Computed values

harmonic transition-state theory on r2SCAN+rVV10//rev-vdW-DF2 predicts that the reaction AlH(CH3)2F* → Al(CH3)2F* + H* on Al-terminated RuAl(100) precovered with 13.0 F per nm² (1.07 nm² cell) (remark: the same calculation in rev-vdW-DF2 missed its lab check on clean surfaces' barriers; the surface itself rearranges; the layer rearranges into a higher form than its reference, and a lower one may exist; no saddle, and the path may rise further) has a log10 of the forward rate constant in s⁻¹ (200 °C) of 5.1, a log10 of the forward rate constant in s⁻¹ (300 °C) of 6.5 and a log10 of the forward rate constant in s⁻¹ (400 °C) of 7.5.